Relaxed structures from a DFT study of these cases:
- a regular Si-Si bond with added 2 Cl near the interface of nitrided SiO2 on Si(001)
- a regular Si-Si bond near the interface of nitrided SiO2 on Si(001)

They can include metastable forms and reference structures, such as a clean host or a free molecule. Learned potentials proposed many of the starting structures, and made any amorphous part.

A periodic cell (Cl2H5N9O79Si169), relaxed in r2SCAN:
264
Lattice="12.1738 0 0 0 12.1738 0 0.1774 0.0424 29.7856" pbc="T T T"
O 0.751 5.769 0.13
O 4.865 9.842 0.171
O 7.217 2.59 0.307
Si 10.696 11.721 0.345
Si 1.613 0.285 0.377
Si 4.043 5.38 0.547
Si 8.765 3.049 0.563
O 1.3 3.411 0.64
Si 10.777 7.876 0.596
Si 6.362 10.361 0.613
Si 5.785 1.909 0.669
Si 8.495 6.996 0.731
Si 3.421 9.273 0.731
Si 0.081 6.334 1.559
Si 9.794 1.258 1.736
Si 1.419 2.208 1.746
Si 10.95 9.87 1.809
Si 4.859 3.66 1.897
Si 8.618 4.963 1.885
Si 3.768 7.283 1.874
Si 7.357 8.641 1.905
Si 6.109 0.031 2.002
Si 2.422 10.93 1.969
Si 11.65 1.834 3.095
Si 10.571 5.428 3.085
Si 1.849 6.744 3.118
Si 8.034 0.605 3.214
Si 3.088 2.962 3.244
Si 6.745 4.312 3.19
Si 5.568 7.907 3.239
Si 9.176 9.273 3.245
Si 0.601 10.291 3.245
Si 4.246 11.629 3.296
Si 9.871 7.312 4.438
Si 0.041 0.018 4.521
Si 7.386 2.463 4.523
Si 11.066 3.636 4.517
Si 2.439 4.872 4.478
Si 6.159 6.091 4.591
Si 1.262 8.493 4.58
Si 4.907 9.746 4.562
Si 3.707 1.235 4.677
Si 8.587 11.017 4.655
Si 1.843 0.613 5.938
Si 5.582 1.842 5.932
Si 9.216 3.06 5.877
Si 0.677 4.259 5.905
Si 4.282 5.471 5.868
Si 8.042 6.698 5.853
Si 11.617 7.897 5.912
Si 3.097 9.118 5.919
Si 6.732 10.363 5.93
Si 10.44 11.598 5.951
Si 8.61 4.883 7.248
Si 7.389 8.509 7.23
Si 6.15 0.009 7.293
Si 9.815 1.252 7.274
Si 1.277 2.454 7.289
Si 4.925 3.667 7.256
Si 0.06 6.076 7.269
Si 3.701 7.28 7.263
Si 11.035 9.735 7.27
Si 2.483 10.951 7.261
Si 7.995 0.607 8.62
Si 11.629 1.855 8.642
Si 3.117 3.049 8.64
Si 6.758 4.277 8.597
Si 10.419 5.481 8.63
Si 1.888 6.67 8.639
Si 5.556 7.889 8.588
Si 9.197 9.121 8.608
Si 0.69 10.326 8.63
Si 4.304 11.572 8.619
Si 4.919 9.72 9.935
Si 3.716 1.219 9.992
Si 7.387 2.444 9.951
Si 11.04 3.681 10.003
Si 2.518 4.863 10.032
Si 6.141 6.081 9.98
Si 9.791 7.3 9.986
Si 1.285 8.496 9.99
Si 8.594 10.939 9.962
Si 0.083 12.173 9.951
Si 1.885 0.603 11.342
Si 5.574 1.822 11.309
Si 9.201 3.073 11.32
Si 7.96 6.661 11.338
Si 11.62 7.912 11.336
Si 3.126 9.081 11.336
Si 6.739 10.324 11.282
Si 10.441 11.545 11.288
Si 0.69 4.245 11.388
Si 4.344 5.506 11.405
Si 9.878 1.229 12.589
Si 7.272 8.482 12.639
Si 2.485 10.909 12.646
Si 6.167 12.148 12.644
Si 5.026 3.646 12.687
Si 8.601 4.863 12.734
Si 12.244 6.101 12.698
Si 11 9.741 12.685
Si 1.292 2.398 12.751
Si 3.712 7.33 12.822
Si 8.065 0.627 13.892
Si 9.084 9.117 13.919
Si 3.208 3.03 13.996
Si 0.683 10.298 14.046
Si 4.315 11.507 13.97
Si 11.596 1.782 14.091
Si 6.808 4.233 14.146
Si 10.444 5.49 14.056
Si 1.825 6.71 14.142
Si 5.569 7.924 14.195
Si 8.505 10.97 15.244
Si 3.792 1.165 15.298
Si 2.58 4.83 15.348
Si 9.756 7.366 15.317
Si 7.473 2.32 15.39
Si 12.209 12.07 15.433
Si 11.119 3.699 15.455
Si 4.936 9.844 15.523
Si 6.186 6.024 15.563
Si 1.152 8.534 15.558
Si 10.489 10.773 16.478
Si 1.899 0.784 16.619
Si 5.762 1.254 16.581
Si 6.591 11.198 16.637
Si 9.347 2.897 16.737
Si 0.988 3.793 16.679
Si 4.164 5.809 16.785
Si 7.957 7.022 16.753
Si 11.232 8.442 16.758
Si 3.151 8.877 16.801
O 3.686 7.353 17.037
O 7.229 8.534 17.029
O 1.469 2.279 17.094
Cl 10.788 5.546 17.275
Cl 10.651 1.507 17.701
O 2.346 12.099 17.949
H 5.565 1.775 17.961
O 8.662 3.524 18.114
O 1.126 4.588 18.083
H 9.386 9.937 18.244
O 4.155 5.195 18.307
N 7.121 10.843 18.342
N 9.852 10.852 18.29
Si 6.968 9.132 18.524
N 2.973 9.475 18.453
O 0.397 10.486 18.453
Si 1.962 10.8 18.822
O 5.512 8.745 19.027
Si 8.36 6.751 19.08
Si 8.363 11.719 19.111
O 8.193 1.162 19.212
Si 11.127 7.483 19.168
O 8.076 8.369 19.448
Si 11.254 10.467 19.371
Si 8.279 2.795 19.517
Si 0.855 5.214 19.526
O 0.405 6.79 19.468
O 7.088 5.878 19.569
Si 4.028 8.763 19.633
Si 3.752 5.633 19.828
N 9.857 6.344 19.838
O 6.808 3.297 20.008
O 3.681 7.24 20.016
N 11.023 8.968 20.177
O 11.817 4.433 20.267
O 2.289 5.096 20.28
O 11.209 11.761 20.34
O 1.952 11.085 20.414
Si 6.498 4.786 20.602
O 8.65 11.23 20.629
Si 10.315 4.88 20.726
N 9.344 3.353 20.786
O 4.908 4.987 20.765
O 4.033 9.684 20.974
Si 10 11.704 21.435
Si 2.895 10.62 21.649
Si 10.715 8.991 21.884
O 7.338 5.068 21.966
O 9.773 0.935 22.088
Si 9.261 2.447 22.301
O 10.471 5.361 22.288
O 9.389 8.197 22.325
O 3.447 11.978 22.32
O 10.449 10.521 22.411
O 11.992 8.469 22.726
O 2.122 9.729 22.739
O 7.797 2.276 23.024
O 5.832 0.503 23.116
O 10.339 3.023 23.342
Si 7.032 5.674 23.431
O 5.441 5.508 23.51
Si 4.288 0.332 23.583
O 0.415 4.409 23.609
Si 10.981 4.487 23.553
O 7.37 7.251 23.61
Si 0.959 9.128 23.668
Si 8.688 8.186 23.795
Si 6.973 1.255 23.999
O 2.885 5.241 24.024
O 3.844 1.788 24.174
O 8.36 9.69 24.326
O 7.945 0.125 24.576
O 7.804 4.805 24.558
O 1.489 7.947 24.633
O 0.4 10.31 24.602
Si 1.556 4.634 24.72
Si 4.354 5.433 24.669
H 9.59 7.544 24.743
O 4.116 11.398 24.752
O 10.39 5.03 24.952
O 10.298 11.454 25.09
Si 8.734 11.031 25.169
O 6.175 1.977 25.252
Si 4.615 2.47 25.46
O 4.638 4.09 25.532
O 4.504 6.797 25.524
O 1.863 3.293 25.562
Si 8.982 4.648 25.666
O 1.061 5.658 25.845
Si 11.67 10.942 25.766
O 5.349 9.395 25.89
Si 0.909 7.234 25.969
O 11.513 7.491 26.209
Si 4.338 10.649 26.152
O 9.039 3.145 26.265
Si 5.265 7.871 26.473
O 0.36 12.085 26.504
O 2.964 9.989 26.727
O 8.364 10.788 26.718
O 6.749 7.372 26.79
N 3.758 2.043 26.913
O 8.727 5.663 26.876
O 11.263 9.911 26.935
Si 2.28 2.94 27.09
O 1.713 7.741 27.261
O 9.221 8.213 27.265
Si 10.82 8.424 27.328
O 4.842 11.744 27.251
O 10.788 1.494 27.488
Si 8.151 7.025 27.494
Si 9.386 2.274 27.596
Si 12.238 0.862 27.784
H 7.258 1.357 27.812
O 1.143 2.044 27.768
O 4.311 7.967 27.783
Si 2.869 8.726 27.751
N 8.224 1.059 27.869
O 2.341 4.263 28.047
Si 4.201 0.841 28.055
Si 8.437 11.561 28.139
O 9.536 3.323 28.84
O 11.359 8.083 28.798
O 9.855 11.331 28.911
O 2.94 0.403 28.974
O 5.345 1.472 29.011
O 7.287 10.853 29.027
O 7.924 6.811 29.065
H 5.126 5.618 29.169
O 2.555 9.18 29.255
N 0.207 0.109 29.356
Si 2.099 4.705 29.607

A periodic cell (Cl2H5N9O79Si169, charge +2), relaxed in r2SCAN:
264
Lattice="12.1738 0 0 0 12.1738 0 0.1774 0.0424 29.7856" pbc="T T T"
O 0.761 5.766 0.142
O 4.878 9.845 0.19
O 7.229 2.581 0.339
Si 10.709 11.733 0.333
Si 1.629 0.279 0.364
Si 4.052 5.385 0.54
Si 8.773 3.055 0.558
O 1.318 3.407 0.643
Si 10.789 7.886 0.591
Si 6.375 10.37 0.608
Si 5.79 1.906 0.659
Si 8.504 7.004 0.721
Si 3.427 9.276 0.718
Si 0.094 6.343 1.559
Si 9.809 1.267 1.75
Si 1.432 2.212 1.751
Si 10.952 9.88 1.818
Si 4.871 3.672 1.906
Si 8.623 4.972 1.898
Si 3.774 7.283 1.883
Si 7.366 8.646 1.916
Si 6.113 0.035 2.022
Si 2.43 10.934 1.978
Si 11.664 1.84 3.1
Si 10.577 5.438 3.087
Si 1.855 6.756 3.123
Si 8.043 0.612 3.215
Si 3.103 2.969 3.249
Si 6.755 4.317 3.194
Si 5.573 7.916 3.241
Si 0.605 10.304 3.245
Si 9.182 9.283 3.25
Si 4.253 11.63 3.304
Si 0.048 0.029 4.539
Si 7.391 2.471 4.541
Si 11.076 3.647 4.526
Si 2.447 4.884 4.491
Si 9.877 7.317 4.454
Si 6.166 6.099 4.604
Si 1.269 8.503 4.589
Si 4.916 9.749 4.582
Si 3.712 1.246 4.69
Si 8.591 11.025 4.669
Si 1.851 0.62 5.95
Si 5.591 1.844 5.944
Si 9.229 3.067 5.883
Si 0.684 4.269 5.912
Si 4.29 5.478 5.878
Si 8.046 6.706 5.864
Si 11.623 7.91 5.92
Si 3.099 9.127 5.929
Si 6.739 10.372 5.943
Si 10.445 11.603 5.961
Si 7.395 8.518 7.25
Si 6.153 0.014 7.312
Si 9.82 1.26 7.289
Si 1.283 2.464 7.301
Si 4.928 3.672 7.271
Si 8.617 4.89 7.26
Si 0.07 6.09 7.282
Si 3.708 7.291 7.277
Si 11.04 9.743 7.288
Si 2.489 10.96 7.278
Si 8.003 0.613 8.633
Si 6.767 4.284 8.606
Si 10.425 5.494 8.637
Si 5.556 7.9 8.603
Si 9.204 9.128 8.623
Si 0.694 10.334 8.644
Si 4.309 11.577 8.635
Si 11.638 1.86 8.652
Si 3.12 3.053 8.653
Si 1.894 6.679 8.652
Si 3.709 1.219 10.006
Si 7.385 2.447 9.959
Si 11.046 3.691 10.003
Si 2.531 4.873 10.038
Si 6.152 6.092 9.99
Si 9.799 7.311 10.002
Si 1.292 8.509 10.005
Si 4.917 9.729 9.957
Si 8.599 10.947 9.981
Si 0.088 12.181 9.969
Si 5.569 1.829 11.313
Si 9.208 3.081 11.316
Si 6.742 10.334 11.295
Si 10.448 11.555 11.306
Si 1.891 0.588 11.368
Si 0.701 4.254 11.385
Si 4.357 5.509 11.416
Si 7.965 6.681 11.356
Si 11.624 7.925 11.351
Si 3.122 9.09 11.36
Si 9.87 1.243 12.597
Si 6.152 12.159 12.645
Si 1.303 2.409 12.741
Si 5.036 3.648 12.698
Si 8.598 4.864 12.725
Si 0.084 6.11 12.693
Si 7.281 8.505 12.665
Si 11.011 9.755 12.711
Si 2.466 10.897 12.702
Si 3.733 7.334 12.821
Si 8.039 0.664 13.886
Si 9.08 9.19 13.947
Si 3.22 3.015 14.011
Si 10.445 5.498 14.039
Si 4.321 11.5 13.99
Si 11.624 1.778 14.078
Si 1.848 6.702 14.141
Si 0.659 10.282 14.122
Si 6.823 4.231 14.165
Si 5.568 7.94 14.218
Si 3.816 1.159 15.315
Si 2.603 4.826 15.341
Si 9.703 7.387 15.262
Si 8.449 11.036 15.261
Si 7.496 2.33 15.426
Si 11.159 3.694 15.409
Si 6.191 6.029 15.548
Si 12.208 12.111 15.461
Si 1.156 8.469 15.6
Si 4.939 9.851 15.557
H 10.911 9.657 16.439
Si 1.924 0.768 16.64
Si 5.771 1.276 16.623
Si 10.362 11.096 16.581
Si 1.047 3.785 16.727
Si 6.573 11.214 16.697
Si 9.403 2.93 16.768
Si 4.182 5.792 16.811
Si 7.95 7.016 16.764
Si 3.161 8.857 16.828
Si 11.313 7.9 16.866
O 3.715 7.335 17.025
O 7.269 8.53 17.032
O 1.546 2.28 17.107
Cl 11.09 5.692 17.163
Cl 10.813 1.713 17.784
O 2.325 12.048 17.947
H 5.544 1.828 17.984
O 8.717 3.591 18.12
O 1.189 4.569 18.135
O 4.167 5.172 18.317
N 7.167 10.851 18.344
N 9.937 11.061 18.262
O 0.381 10.402 18.427
Si 7.036 9.146 18.537
N 2.981 9.442 18.464
Si 1.93 10.745 18.828
O 5.55 8.78 18.999
Si 8.491 11.702 19.046
O 8.259 1.17 19.122
Si 8.383 6.728 19.091
Si 11.15 7.501 19.313
Si 11.201 10.508 19.319
Si 8.321 2.776 19.501
O 8.092 8.323 19.466
Si 0.9 5.2 19.586
O 7.125 5.831 19.553
O 0.427 6.776 19.559
Si 4.079 8.767 19.639
N 9.901 6.295 19.799
Si 3.798 5.625 19.853
O 6.846 3.265 19.995
O 3.758 7.232 20.011
N 10.996 9 20.187
O 11.847 4.394 20.263
O 2.337 5.1 20.325
O 1.948 11.046 20.412
O 11.297 11.722 20.397
Si 6.539 4.748 20.603
O 8.714 11.264 20.596
Si 10.344 4.841 20.728
N 9.37 3.339 20.783
O 4.951 4.955 20.765
O 4.058 9.686 20.975
Si 10.046 11.715 21.437
Si 2.906 10.614 21.647
Si 10.71 9.024 21.903
O 7.368 5.051 21.966
O 9.821 0.946 22.098
Si 9.277 2.44 22.308
O 10.503 5.362 22.272
O 9.407 8.187 22.338
O 3.448 11.981 22.307
O 10.42 10.534 22.451
O 12.005 8.494 22.712
O 2.153 9.723 22.752
O 7.808 2.265 23.014
O 5.835 0.501 23.109
O 10.332 3.043 23.357
Si 7.042 5.667 23.425
O 5.451 5.491 23.5
Si 4.289 0.337 23.569
O 0.426 4.41 23.61
Si 10.993 4.498 23.554
O 7.371 7.245 23.599
Si 0.973 9.135 23.666
Si 8.688 8.178 23.799
Si 6.979 1.247 23.987
O 2.896 5.242 24.027
O 3.852 1.794 24.166
O 8.361 9.678 24.338
O 7.949 0.12 24.575
O 7.812 4.808 24.563
O 1.488 7.946 24.631
O 0.412 10.313 24.606
Si 1.567 4.636 24.721
Si 4.368 5.429 24.664
O 4.116 11.411 24.748
H 9.575 7.532 24.76
O 10.402 5.059 24.946
O 10.3 11.453 25.109
O 6.187 1.972 25.248
Si 8.736 11.026 25.165
Si 4.63 2.469 25.448
O 4.647 4.089 25.536
O 4.526 6.792 25.521
O 1.866 3.292 25.566
Si 8.998 4.666 25.659
Si 11.68 10.944 25.766
O 1.071 5.657 25.85
O 5.351 9.398 25.878
Si 0.915 7.233 25.966
Si 4.343 10.653 26.138
O 11.519 7.49 26.218
O 9.066 3.163 26.264
Si 5.275 7.876 26.463
O 0.367 12.093 26.505
O 2.97 9.999 26.725
O 8.358 10.79 26.72
O 6.762 7.392 26.799
N 3.773 2.042 26.909
O 8.74 5.673 26.879
O 11.284 9.92 26.949
Si 2.298 2.94 27.083
O 1.718 7.743 27.262
O 9.236 8.225 27.297
Si 10.836 8.432 27.33
O 4.856 11.738 27.252
O 10.81 1.518 27.519
Si 8.163 7.034 27.492
Si 9.402 2.29 27.587
H 7.279 1.357 27.677
Si 2.877 8.729 27.736
Si 12.256 0.872 27.776
O 1.173 2.041 27.787
O 4.32 7.974 27.778
N 8.236 1.076 27.854
Si 4.213 0.838 28.041
O 2.357 4.263 28.049
Si 8.443 11.578 28.124
O 9.537 3.336 28.845
O 11.382 8.097 28.807
O 9.858 11.359 28.914
O 2.961 0.393 28.98
O 5.349 1.47 29.016
O 7.301 10.877 29.039
O 7.93 6.809 29.069
H 5.151 5.631 29.179
O 2.567 9.184 29.249
N 0.223 0.113 29.362
Si 2.107 4.703 29.599

A periodic cell (Cl2H5N9O79Si169), relaxed in r2SCAN:
264
Lattice="12.1738 0 0 0 12.1738 0 0.1774 0.0424 29.7856" pbc="T T T"
O 0.736 5.769 0.133
O 4.853 9.842 0.173
O 7.202 2.59 0.313
Si 10.683 11.722 0.345
Si 1.602 0.285 0.377
Si 8.749 3.049 0.567
O 1.285 3.412 0.645
Si 4.027 5.381 0.55
Si 10.761 7.877 0.6
Si 6.349 10.362 0.617
Si 5.769 1.907 0.669
Si 8.479 6.996 0.733
Si 3.408 9.273 0.729
Si 0.067 6.335 1.562
Si 9.78 1.258 1.739
Si 1.405 2.208 1.748
Si 10.934 9.871 1.812
Si 4.844 3.66 1.899
Si 8.602 4.964 1.89
Si 3.752 7.284 1.877
Si 7.342 8.642 1.909
Si 6.093 0.032 2.006
Si 2.409 10.93 1.971
Si 11.636 1.835 3.098
Si 10.555 5.431 3.09
Si 1.834 6.746 3.122
Si 8.018 0.607 3.218
Si 3.073 2.964 3.248
Si 6.728 4.314 3.195
Si 5.552 7.908 3.244
Si 9.16 9.275 3.25
Si 0.587 10.293 3.247
Si 4.231 11.631 3.301
Si 9.854 7.315 4.444
Si 0.027 0.019 4.524
Si 7.371 2.465 4.528
Si 11.05 3.638 4.521
Si 2.424 4.874 4.482
Si 6.141 6.093 4.597
Si 1.247 8.495 4.583
Si 4.891 9.749 4.567
Si 3.693 1.238 4.682
Si 8.571 11.019 4.66
Si 1.828 0.616 5.942
Si 5.567 1.846 5.939
Si 9.201 3.064 5.882
Si 0.66 4.264 5.909
Si 4.264 5.473 5.876
Si 8.023 6.703 5.859
Si 11.601 7.901 5.917
Si 3.081 9.121 5.923
Si 6.715 10.366 5.936
Si 10.424 11.601 5.955
Si 7.37 8.514 7.239
Si 6.133 0.011 7.3
Si 9.799 1.254 7.279
Si 1.26 2.458 7.291
Si 4.908 3.67 7.266
Si 8.595 4.888 7.253
Si 0.045 6.082 7.275
Si 3.685 7.285 7.269
Si 11.019 9.738 7.275
Si 2.467 10.954 7.267
Si 7.979 0.61 8.626
Si 11.614 1.858 8.646
Si 3.096 3.049 8.648
Si 6.743 4.285 8.604
Si 10.403 5.489 8.635
Si 1.872 6.677 8.646
Si 5.535 7.895 8.6
Si 9.18 9.125 8.614
Si 0.673 10.331 8.636
Si 4.287 11.575 8.628
Si 3.687 1.217 10.002
Si 7.365 2.447 9.953
Si 11.025 3.686 10.001
Si 2.508 4.87 10.035
Si 6.13 6.09 9.993
Si 9.776 7.307 9.995
Si 1.269 8.504 9.999
Si 4.896 9.726 9.95
Si 8.578 10.942 9.971
Si 0.066 12.177 9.96
Si 5.546 1.829 11.308
Si 9.183 3.078 11.313
Si 11.604 7.924 11.346
Si 6.722 10.331 11.291
Si 10.424 11.552 11.296
Si 1.863 0.59 11.364
Si 0.676 4.253 11.383
Si 4.334 5.507 11.415
Si 7.948 6.678 11.355
Si 3.101 9.089 11.356
Si 9.849 1.237 12.589
Si 6.131 12.159 12.639
Si 1.283 2.41 12.744
Si 5.011 3.645 12.702
Si 8.581 4.861 12.732
Si 12.234 6.109 12.696
Si 7.261 8.501 12.666
Si 10.99 9.754 12.703
Si 2.444 10.895 12.696
Si 3.707 7.332 12.825
Si 8.017 0.662 13.88
Si 9.068 9.187 13.941
Si 3.192 3.022 14.011
Si 10.428 5.492 14.04
Si 4.299 11.501 13.984
Si 11.59 1.777 14.068
Si 1.826 6.698 14.137
Si 0.635 10.283 14.118
Si 6.801 4.232 14.16
Si 5.553 7.932 14.213
Si 3.788 1.159 15.31
Si 9.685 7.387 15.265
Si 8.43 11.035 15.253
Si 7.473 2.327 15.423
Si 11.139 3.682 15.414
Si 2.573 4.827 15.361
Si 4.916 9.846 15.548
Si 12.187 12.113 15.453
Si 6.167 6.022 15.563
Si 1.141 8.47 15.596
H 10.89 9.661 16.447
Si 1.899 0.773 16.632
Si 5.746 1.269 16.611
Si 10.342 11.101 16.572
Si 1.009 3.783 16.714
Si 7.931 7.012 16.747
Si 6.553 11.209 16.684
Si 9.375 2.927 16.754
Si 4.164 5.79 16.796
Si 3.144 8.851 16.819
Si 11.299 7.906 16.857
O 3.699 7.335 17.047
O 7.244 8.527 17.031
O 1.522 2.28 17.111
Cl 11.082 5.707 17.168
Cl 10.784 1.711 17.789
O 2.301 12.052 17.946
H 5.528 1.811 17.979
O 8.697 3.592 18.119
O 1.153 4.547 18.144
O 4.151 5.171 18.314
N 7.145 10.85 18.341
N 9.917 11.062 18.261
O 0.363 10.399 18.429
Si 7.018 9.144 18.53
N 2.965 9.445 18.462
Si 1.913 10.747 18.818
O 5.537 8.781 19.015
Si 8.469 11.699 19.038
O 8.235 1.168 19.132
Si 8.366 6.726 19.073
Si 11.132 7.501 19.294
Si 11.179 10.505 19.311
Si 8.302 2.777 19.493
O 8.076 8.321 19.46
Si 0.878 5.197 19.582
O 7.107 5.835 19.556
O 0.406 6.774 19.564
Si 4.058 8.764 19.631
Si 3.778 5.624 19.84
N 9.879 6.295 19.798
O 6.827 3.266 19.995
O 3.738 7.232 20.014
N 10.975 8.998 20.184
O 11.829 4.4 20.286
O 2.317 5.101 20.322
O 1.931 11.049 20.406
O 11.278 11.716 20.396
Si 6.518 4.751 20.597
O 8.691 11.262 20.592
Si 10.321 4.848 20.729
N 9.348 3.339 20.782
O 4.93 4.956 20.763
O 4.034 9.68 20.975
Si 10.023 11.711 21.43
Si 2.881 10.608 21.64
Si 10.684 9.022 21.893
O 7.343 5.046 21.966
O 9.804 0.942 22.093
Si 9.257 2.436 22.3
O 10.468 5.36 22.281
O 9.379 8.187 22.332
O 3.423 11.973 22.31
O 10.393 10.53 22.446
O 11.974 8.491 22.714
O 2.122 9.719 22.745
O 7.789 2.255 23.012
O 5.811 0.496 23.106
O 10.312 3.035 23.353
Si 7.022 5.66 23.425
O 5.43 5.493 23.5
Si 4.267 0.327 23.571
O 0.399 4.411 23.614
Si 10.964 4.492 23.556
O 7.355 7.237 23.604
Si 0.943 9.134 23.663
Si 8.672 8.173 23.798
Si 6.957 1.241 23.986
O 2.873 5.237 24.021
O 3.826 1.783 24.167
O 8.342 9.671 24.341
O 7.922 0.109 24.571
O 7.788 4.795 24.561
O 1.459 7.947 24.629
O 0.388 10.318 24.599
Si 1.544 4.633 24.721
Si 4.344 5.425 24.661
H 9.567 7.526 24.75
O 4.098 11.397 24.746
O 10.374 5.043 24.953
O 10.278 11.451 25.103
O 6.161 1.969 25.24
Si 8.716 11.021 25.17
Si 4.603 2.462 25.451
O 4.625 4.083 25.526
O 4.499 6.789 25.516
O 1.849 3.293 25.564
Si 8.969 4.651 25.666
O 1.055 5.658 25.848
Si 11.656 10.941 25.766
O 5.33 9.393 25.883
Si 0.89 7.234 25.968
Si 4.321 10.649 26.145
O 11.493 7.479 26.217
O 9.034 3.149 26.268
Si 5.249 7.869 26.466
O 0.343 12.084 26.507
O 2.948 9.992 26.725
O 8.342 10.786 26.721
O 6.734 7.378 26.794
N 3.748 2.039 26.909
O 8.708 5.663 26.877
O 11.257 9.904 26.934
Si 2.271 2.938 27.089
O 4.828 11.741 27.248
O 1.691 7.748 27.26
O 9.207 8.214 27.274
Si 10.806 8.421 27.331
O 10.779 1.501 27.498
Si 8.136 7.026 27.497
Si 9.376 2.277 27.599
Si 2.852 8.727 27.746
Si 12.227 0.862 27.786
H 7.248 1.358 27.797
O 1.136 2.04 27.771
O 4.291 7.963 27.774
N 8.214 1.061 27.87
Si 4.189 0.838 28.052
O 2.33 4.259 28.05
Si 8.424 11.563 28.138
O 9.52 3.326 28.845
O 11.345 8.085 28.803
O 9.845 11.335 28.909
O 2.93 0.4 28.975
O 5.332 1.468 29.011
O 7.278 10.858 29.036
O 7.909 6.81 29.068
H 5.108 5.621 29.173
O 2.544 9.18 29.252
N 0.196 0.109 29.359
Si 2.084 4.704 29.608
